alpha-TiPt, (001)-plane biaxial strain: -1%; MACE-MPA-0 (machine-learned potential); strain-induced change in total energy 3.096 meV per atom; mean in-plane stress σ$_∥$ (positive = tensile) -3.232 GPa
SnPtS2Se2 (C2/m), +1.6% uniaxial strain along [001], other dimensions held; PET-MAD-S 1.6+D3(BJ) (machine-learned potential); strain-induced change in total energy 2.463 meV per atom; uniaxial normal stress (compression negative) 2.095 GPa
Cu$_2$Co$_2$PtNi (P4/mmm, no. 123), (001)-plane biaxial strain: -1%; EAM (force field); strain-induced change in total energy 1.015 meV per atom; mean in-plane stress σ$_∥$ (positive = tensile) -1.389 GPa
Cu$_4$Sn (I4/m, no. 87), (001)-plane biaxial strain: +1.6%; DFT-r2SCAN (remark: doubtful); strain-induced change in total energy 1.725 meV per atom
Rb2BiSbO4 (C2), +1.5% uniaxial strain along [100]; DFT-r2SCAN; strain-induced change in total energy 0.492 meV per atom; uniaxial normal stress (compression negative) 0.496 GPa
Ga4P3As (P3m1), +0.5% biaxial strain in the (11-20) plane; SCAN+rVV10; strain-induced change in total energy 0.979 meV per atom; mean in-plane stress σ$_∥$ (positive = tensile) 0.985 GPa
L12 Pd$_3$Sn (Pm-3m, no. 221), biaxially strained by +3% in the (110) plane, cell otherwise fixed; MACE-MPA-0 (machine-learned potential); strain-induced change in total energy 29.00 meV per atom; mean in-plane stress σ$_∥$ (positive = tensile) 8.596 GPa
ordered Cs$_{1.5}$Na$_{0.5}$Mo$_{0.5}$W$_{0.5}$O$_4$ (P3m1, no. 156), (0001)-plane biaxial strain: +1%; DFT-PBEsol; strain-induced change in total energy 0.751 meV per atom; mean in-plane stress σ$_∥$ (positive = tensile) 0.586 GPa